DFT results

compound & symmetry & system & method & remark & result & experiment \\
\hline
ZnO (zinc monoxide) & - & vacancy–H defect pair (V$_\text{O}$–H$_\text{i}$), total magnetization (μB): 0 for q = +3, 1 for q = +2, metastable minimum for q = +2 & HSE06 & one charge is never the lowest (negative U); the pair isn't bound at some charges; such energies were too low in their lab check & vertical optical ionization energy, electron to the conduction band, initial charge state +2 1.93 eV; vertical emission energy for radiative capture of a hole by the defect in charge state +2 0.62 eV & - \\
amorphous In-Ga-O with In:Ga = 3:1 & - & O atom (bonded to 4 In; 3.55 Å from the defect) at interstitial H (charge +1; as a hydroxyl; nearest metals In at 2.6 Å, In at 2.7 Å, In at 2.8 Å, Ga at 2.9 Å and In at 3.5 Å) & r2SCAN & such values missed their lab check; a learned potential made the glass & ¹⁷O quadrupole coupling constant (C_Q) 2.05 MHz; quadrupolar asymmetry parameter η$_Q$ 0.40 & - \\
MoF$_6$/α-MoO$_3$(010) (clean surface) & - & undissociated, 0.77 molecules/nm² & RPBE-D3//r2SCAN+rVV10 & not checked against measurements & E$_{ad}$ (negative values indicate attraction to the surface) -0.28 eV & - \\
NbSi$_2$ (niobium disilicide) & #181 & (10-10) facet, outer planes as cut: Si/Nb2/Si/Si2 at depths of 0.0/0.8/1.5/2.2 Å & RPBE//rev-vdW-DF2 & not checked against measurements & work function Φ 4.08 eV & NbSi2 (P6222): work function 4.2 eV \\